DFT results

At the r2SCAN level, Ba2InSi (Amm2) shows a Ba 5p orbital occupancy per atom of 6.0, a centre of gravity of the occupied Ba 5p states with respect to the Fermi energy of -14.06 eV, an In 5s orbital occupancy per atom of 1.5, a centre of gravity of the occupied In 5s states with respect to the Fermi energy of -5.24 eV, an In 5p orbital occupancy per atom of 2.7 and a centre of gravity of the occupied In 5p states with respect to the Fermi energy of -1.75 eV.